{"formula": "monoclinic Al2FeLiO6", "sg": "C2/m", "case": "Co_Fe, on 1 of 5 sublattice sites", "xc": "GGA-PBEsol", "remark": "not the ground state", "computed gap between filled and empty levels [eV]": 0.000}
{"formula": "HgZn2SeTe2", "sg": "P1", "xc": "DFT-LDA", "computed gap between filled and empty levels [eV]": 0.059}
{"formula": "cubic TlNaCs2F6", "sg": "Fm-3m", "case": "O_F, O doping level: 4.17%", "xc": "r²SCAN50", "computed gap between filled and empty levels [eV]": 8.238, "net spin moment of the cell [μB]": 1, "largest spin moment on one atom [μB]": 0.796}
{"formula": "triclinic Ga4In3AsSb6", "sg": "P1", "case": "neutral V_In (site 3 of 3), cell size N_atoms = 28", "xc": "HSE", "computed gap between filled and empty levels [eV]": 0.000}
{"formula": "monoclinic NiPt4Ti5Ge5", "sg": "Cm", "case": "neutral V_Ge (site 2 of 5), cell size N_atoms = 45", "xc": "r²SCAN", "computed gap between filled and empty levels [eV]": 0.000}
{"formula": "monoclinic PuRb2O2Cl4", "sg": "C2/m", "case": "N_O, N doping level: 25%", "xc": "HSE", "computed gap between filled and empty levels [eV]": 2.218, "net spin moment of the cell [μB]": 3, "largest spin moment on one atom [μB]": 2.259}
{"formula": "triclinic Al7P3As4", "sg": "P1", "case": "neutral V_Al (site 6 of 7), cell size N_atoms = 28", "xc": "HSE", "computed gap between filled and empty levels [eV]": 0.000, "net spin moment of the cell [μB]": 1, "largest spin moment on one atom [μB]": 0.315}
{"formula": "In3AlP2As2", "sg": "C2", "case": "neutral Al-on-As antisite, 32-atom cell", "xc": "HSE03", "computed gap between filled and empty levels [eV]": 0.000, "largest spin moment on one atom [μB]": 0.000}
{"formula": "t-hafnium oxide", "case": "Ir_Hf, on 1 of 8 sublattice sites", "xc": "optB88-vdW", "computed gap between filled and empty levels [eV]": 0.342}
{"formula": "orthorhombic BPSe4", "sg": "P222", "case": "As_Se (site 1 of 2), on 1 of 32 sublattice sites", "xc": "DD-r²SCANH", "computed gap between filled and empty levels [eV]": 1.459, "net spin moment of the cell [μB]": 1, "largest spin moment on one atom [μB]": 0.177}
{"formula": "monoclinic Ti2CuO5", "sg": "C2/c", "case": "neutral V_Cu, cell size N_atoms = 32", "xc": "r²SCAN", "computed gap between filled and empty levels [eV]": 0.053}
{"formula": "tetragonal KCs3S2", "sg": "P-4m2", "case": "Bi_S, on 1 of 8 sublattice sites", "xc": "r²SCAN", "computed gap between filled and empty levels [eV]": 0.510}
{"formula": "cubic SnMg6O8", "sg": "Fm-3m", "case": "Ag_Mg, on 1 of 24 sublattice sites", "xc": "DD-RSH-CAM", "computed gap between filled and empty levels [eV]": 4.441, "net spin moment of the cell [μB]": 1, "largest spin moment on one atom [μB]": 0.556}
{"formula": "Fe4TiSi3", "sg": "P4/mmm", "case": "As substituting for Si (site 1 of 3), 1 in 12", "xc": "r²SCAN+rVV10", "computed gap between filled and empty levels [eV]": 0.000}
{"formula": "trigonal Sn4HfSe10", "sg": "P-3m1", "case": "As_Se (site 3 of 5), on 1 of 30 sublattice sites", "xc": "HSE06+D3(BJ)", "computed gap between filled and empty levels [eV]": 0.000}
{"formula": "trigonal TiHf2SSe5", "sg": "P3m1", "case": "Cl_S, on 1 of 4 sublattice sites", "xc": "r²SCAN+D3(BJ)-ATM+SOC", "computed gap between filled and empty levels [eV]": 0.000}